{"formula": "unpassivated germanium (100) in the p(2×2) tilted-dimer structure", "case": "Cl atom (bonded to Ge of the surface) of reacted PCl3 (split into Cl2P (on Ge) and Cl (on Ge)), coverage 0.78 per nm²", "xc": "r2SCAN+rVV10", "remark": "other products may be lower", "bond length Cl-Ge (to the surface) [Å]": 2.20, "height above the adsorbate-free surface's top heavy atom [Å]": 1.6}